First-principles data

compound & space group & case & theory & computed band gap [eV] \\
\hline
ZrTeFI & R3m, no. 160 & R3m chemical order, 40% hetero-pairs & evGW@r²SCAN & 1.8 \\
TiSnPtS6 & P-31c, no. 163 & in the HfSnPtS6 lattice & r²SCAN+rVV10 & 0.8 \\
Hf2Ni12Si7 & P-3, no. 147 & - & HSE06 & 0.0 \\
TiRhCu & Cmcm, no. 63 & - & r2SCAN & 0.0 \\
K2ThF6 & P-62m, no. 189 & - & PBEsol+U & 6.6 \\
CaCoGe & P4/nmm & at 6 GPa & HSE12s & 0.0 \\
YGe3 & Cmcm, no. 63 & (100) plane strained biaxially by -1% & r2SCAN & 0.0 \\
WV2S2Se4 & P3m1, no. 156 & +1.5% shear, axes [11-20] and [1-100] & HSE06+D3(BJ) & 0.7 \\